fluorinated (111) surface of cubic bixbyite Y$_{2}$O$_{3}$, 3.1 F atoms/nm², reaction Y* + 3 F* + 3 SiI4(g) → Y vacancy + YI3(g) + 3 SiFI3(g) at a top Y atom (originally bonded to 3 O and 3 F), periodic surface cell, 1.94 nm² in area by r²SCAN+rVV10 (remark: this method missed its lab check on which materials etch) => energy of the overall reaction per atom removed 7.28 eV
bulk LaCl3 (space group P63/m), etch reaction LaCl3(s) + HCOOH(g) → LaCl2(HCOO)(g) + HCl(g) by rev-vdW-DF2//r²SCAN+rVV10 (remark: only r2SCAN+rVV10 has a lab check's verdict) => energy of the overall reaction per atom removed 2.95 eV
PdCl$_{2}$(s) (space group Pnnm), etch reaction PdCl2(s) + 2 Hacac(g) → Pd(acac)2(g) + 2 HCl(g) by r²SCAN+rVV10 => energy of the overall reaction per atom removed 1.53 eV
clean CuO(111) slab, reaction Cu* + 2 HCl(g) + NH3(g) → Cu vacancy holding 2 H + CuCl2(NH3)(g) at a top Cu atom (originally bonded to 3 O), periodic surface cell, 1.39 nm² in area by rev-vdW-DF2//r²SCAN+rVV10 (remark: not checked against measurements; another spin state is close in energy; its electronic state is in doubt; r2SCAN+rVV10 distorts this crystal's cell) => energy of the overall reaction per atom removed -1.32 eV
ZrF$_{4}$(s) (space group C2/c), etch reaction ZrF4(s) + 2 NMe3(g) → ZrF4(NMe3)2(g) by ωB97M-V//r²SCAN+rVV10 (remark: only r2SCAN+rVV10 has a lab check's verdict) => energy of the overall reaction per atom removed 0.41 eV
α-AlF3(01-12) at its fivefold site, reaction Al* + 3 F* + 3 CH3COOH(g) → Al vacancy + Al(CH3COO)3(g) + 3 HF(g) at a top Al atom (originally bonded to 5 F), 1.92 nm² cell by ωB97M-V//r²SCAN+rVV10 (remark: r2SCAN+rVV10 missed its lab check on which materials etch) => energy of the overall reaction per atom removed 5.04 eV
Ni(111) carrying one adatom, reaction Ni* + 3 PF3(g) → Ni(PF3)3(g) at the added Ni atom (originally bonded to 3 Ni), periodic surface cell, 1.30 nm² in area by RPBE//r²SCAN+rVV10 (remark: not checked against measurements) => energy of the overall reaction per atom removed -1.37 eV
YF$_{3}$(010) with one added YF$_{3}$ unit, reaction Y* + 3 F* + 3 Al(CH3)3(g) → Y(CH3)3(g) + 3 AlF(CH3)2(g) at the added Y atom (originally bonded to 6 F), periodic surface cell, 1.66 nm² in area by RPBE//r²SCAN+rVV10 (remark: r2SCAN+rVV10 missed its lab check on which materials etch) => energy of the overall reaction per atom removed 3.80 eV
ScF$_{3}$(s) (space group Pm-3m), etch reaction ScF3(s) + 3 Hdmae(g) → Sc(dmae)3(g) + 3 HF(g) (dmae = 2-dimethylaminoethoxide) by rev-vdW-DF2//r²SCAN+rVV10 (remark: only r2SCAN+rVV10 has a lab check's verdict) => energy of the overall reaction per atom removed 3.30 eV
GaF$_{3}$(s) (space group R-3c), etch reaction GaF3(s) + NMe3(g) → GaF3(NMe3)(g) by r²SCAN+rVV10 => energy of the overall reaction per atom removed 0.89 eV
SnF$_{4}$(s) (space group I4/mmm), etch reaction SnF4(s) + 2 Htfac(g) → SnF2(tfac)2(g) + 2 HF(g) (tfac = trifluoroacetylacetonate) by rev-vdW-DF2//r²SCAN+rVV10 (remark: only r2SCAN+rVV10 has a lab check's verdict) => energy of the overall reaction per atom removed 0.85 eV
Ga$_{2}$O$_{3}$(s) (space group C2/m), etch reaction 1/2 Ga2O3(s) + 3 HCl(g) + 2 THF(g) → GaCl3(THF)2(g) + 1.5 H2O(g) by RPBE//r²SCAN+rVV10 (remark: only r2SCAN+rVV10 has a lab check's verdict) => energy of the overall reaction per atom removed -1.58 eV
HfF$_{4}$(100) with one added HfF$_{4}$ unit, reaction Hf* + 4 F* + 3 H(Me2amd)(g) → HfF(Me2amd)3(g) + 3 HF(g) (Me2amd = N,N'-dimethylacetamidinate) at the added Hf atom (originally bonded to 6 F), periodic surface cell, 1.52 nm² in area by r²SCAN+rVV10 (remark: this method missed its lab check on which materials etch) => energy of the overall reaction per atom removed 3.36 eV
glassy HfOF$_{2}$, reaction Hf* + 4 F* + 4 H2(g) → Hf vacancy + HfH4(g) + 4 HF(g) at a top Hf atom (originally bonded to 6 F), periodic surface cell, 1.39 nm² in area by rev-vdW-DF2//r²SCAN+rVV10 (remark: r2SCAN+rVV10 missed its lab check on which materials etch; one site of one small amorphous model) => energy of the overall reaction per atom removed 11.67 eV
(111) CdF$_{2}$ surface, reaction Cd* + 2 F* + 2 H(Me2amd)(g) → Cd vacancy + Cd(Me2amd)2(g) + 2 HF(g) (Me2amd = N,N'-dimethylacetamidinate) at a top Cd atom (originally bonded to 7 F), periodic surface cell, 1.50 nm² in area by r²SCAN+rVV10 (remark: this method missed its lab check on which materials etch) => energy of the overall reaction per atom removed 4.64 eV
surface-fluorinated monoclinic HfO$_{2}$($\bar{1}$11) (F coverage: 18.3 atoms/nm²), reaction Hf* + 4 F* + 4 HNMe2(g) → Hf vacancy + Hf(NMe2)4(g) + 4 HF(g) at a top Hf atom (originally bonded to 6 F; already out on the surface, 6.3 Å from its lattice site), surface: rebuilt, cell area: 1.31 nm² by HSE06-D3(BJ)//r²SCAN+rVV10 (remark: r2SCAN+rVV10 missed its lab check on which materials etch; the surface has many rebuilt forms, and lower ones may exist; the surface is metastable, as it has a lower form) => energy of the overall reaction per atom removed 6.97 eV
MgCl$_{2}$(s) (space group R-3m), etch reaction MgCl2(s) + Htfac(g) → MgCl(tfac)(g) + HCl(g) (tfac = trifluoroacetylacetonate) by ωB97M-V//r²SCAN+rVV10 (remark: only r2SCAN+rVV10 has a lab check's verdict) => energy of the overall reaction per atom removed 2.01 eV
LiF(s) (space group Fm-3m), etch reaction LiF(s) + CF3COOH(g) → Li(CF3COO)(g) + HF(g) by RPBE//r²SCAN+rVV10 (remark: only r2SCAN+rVV10 has a lab check's verdict) => energy of the overall reaction per atom removed 1.77 eV
bulk MnCl2 (space group R-3m), etch reaction MnCl2(s) + 2 N2H4(g) → MnCl2(N2H4)2(g) by ωB97M-V//r²SCAN+rVV10 (remark: only r2SCAN+rVV10 has a lab check's verdict) => energy of the overall reaction per atom removed 0.09 eV
bare CaO(100), reaction Ca* + 2 CH3OH(g) → Ca vacancy holding 2 H + Ca(OCH3)2(g) at a top Ca atom (originally bonded to 5 O), 1.37 nm² cell by r²SCAN+rVV10 (remark: this method missed its lab check on which materials etch) => energy of the overall reaction per atom removed 1.96 eV
CuBr(s) (space group F-43m), etch reaction CuBr(s) + Hacac(g) → Cu(acac)(g) + HBr(g) by RPBE//r²SCAN+rVV10 (remark: only r2SCAN+rVV10 has a lab check's verdict) => energy of the overall reaction per atom removed 1.91 eV
W(110) carrying one adatom, reaction W* + 2 CO(g) → W(CO)2(g) at the added W atom (originally bonded to 4 W), periodic surface cell, 1.77 nm² in area by r²SCAN+rVV10 (remark: not checked against measurements) => energy of the overall reaction per atom removed 3.29 eV
anatase TiO$_{2}$(101) covered with 10.3 F per nm², reaction Ti* + 4 F* + 2 HNMe2(g) → Ti vacancy + TiF2(NMe2)2(g) + 2 HF(g) at a top Ti atom (originally bonded to 4 O and 2 F), periodic surface cell, 1.16 nm² in area by RPBE//r²SCAN+rVV10 (remark: r2SCAN+rVV10 missed its lab check on which materials etch) => energy of the overall reaction per atom removed 3.14 eV
Cl-covered monoclinic HfO$_{2}$($\bar{1}$11), 9.2 Cl atoms/nm², reaction Hf* + 4 Cl* + CF3COOH(g) → Hf vacancy + HfCl3(CF3COO)(g) + HCl(g) at a top Hf atom (originally bonded to 4 O and 3 Cl), periodic surface cell, 1.31 nm² in area by HSE06-D3(BJ)//r²SCAN+rVV10 (remark: r2SCAN+rVV10 missed its lab check on which materials etch; includes the strain of a crowded layer; may include a rearrangement of the surface) => energy of the overall reaction per atom removed 2.11 eV
MgF$_{2}$(s) (space group P42/mnm), etch reaction MgF2(s) + C2H6(g) → MgF(C2H5)(g) + HF(g) by rev-vdW-DF2//r²SCAN+rVV10 (remark: only r2SCAN+rVV10 has a lab check's verdict) => energy of the overall reaction per atom removed 5.92 eV
PbF$_{2}$ (β polymorph), (111) surface, reaction Pb* + 2 F* + 2 H2(g) → Pb vacancy + PbH2(g) + 2 HF(g) at a top Pb atom (originally bonded to 7 F), periodic surface cell, 1.35 nm² in area by RPBE//r²SCAN+rVV10 (remark: r2SCAN+rVV10 missed its lab check on which materials etch; may include a rearrangement of the surface; the vacancy's form may be peculiar to r2SCAN+rVV10) => energy of the overall reaction per atom removed 5.03 eV
CuCl2(001), reaction Cu* + 2 Cl* + H(Me2amd)(g) → Cu vacancy + CuCl(Me2amd)(g) + HCl(g) (Me2amd = N,N'-dimethylacetamidinate) at a top Cu atom (originally bonded to 4 Cl), 1.67 nm² cell by RPBE//r²SCAN+rVV10 (remark: r2SCAN+rVV10 missed its lab check on which materials etch; a lower magnetic state may exist; its electronic state is in doubt) => energy of the overall reaction per atom removed 1.41 eV
α-Al$_{2}$O$_{3}$(0001) slab with a fluorinated surface holding 10.2 F per nm², reaction Al* + 3 F* + 3 CH3COOH(g) → Al vacancy + Al(CH3COO)3(g) + 3 HF(g) at a top Al atom (originally bonded to 3 F and 3 O), surface: rebuilt, cell area: 1.37 nm² by RPBE//r²SCAN+rVV10 (remark: r2SCAN+rVV10 missed its lab check on which materials etch; the surface has many rebuilt forms, and lower ones may exist) => energy of the overall reaction per atom removed 2.95 eV
BaF$_{2}$(s) (space group Fm-3m), etch reaction BaF2(s) + 2 HNMe2(g) → Ba(NMe2)2(g) + 2 HF(g) by RPBE//r²SCAN+rVV10 (remark: only r2SCAN+rVV10 has a lab check's verdict) => energy of the overall reaction per atom removed 6.21 eV
ZnF$_{2}$(s) (space group P42/mnm), etch reaction ZnF2(s) + iPrOH(g) → ZnF(OiPr)(g) + HF(g) by rev-vdW-DF2//r²SCAN+rVV10 (remark: only r2SCAN+rVV10 has a lab check's verdict) => energy of the overall reaction per atom removed 2.42 eV
CoCl2(10-14) with one added CoCl2 unit, reaction Co* + 2 Cl* + N2H4(g) → CoCl2(N2H4)(g) at the added Co atom (originally bonded to 4 Cl), 1.49 nm² cell by r²SCAN+rVV10 (remark: not checked against measurements) => energy of the overall reaction per atom removed 0.08 eV
NiCl$_{2}$(10$\bar{1}$4) with one added NiCl$_{2}$ unit, reaction Ni* + 2 Cl* + en(g) → NiCl2(en)(g) (en = ethylenediamine) at the added Ni atom (originally bonded to 4 Cl), periodic surface cell, 1.44 nm² in area by RPBE//r²SCAN+rVV10 (remark: not checked against measurements; its electronic state is in doubt) => energy of the overall reaction per atom removed -1.21 eV